DFT results

| crystal | space group | system | method | remark | result |
|---|---|---|---|---|---|
| Li₂UMo₂O₁₀ | P1̄ | point defect V_O× (site 1 of 5), 30 atoms per supercell, pure elements as reference | HSE06 hybrid DFT | doubtful: it includes the strain energy of another functional's geometry | formation energy E_f 4.90 eV |
| Ti₃MoCu₂ | P4/mmm | - | DFT (PBEsol) | - | average DOS within approximately ±0.2 eV of the Fermi level 1.181 states/eV per atom |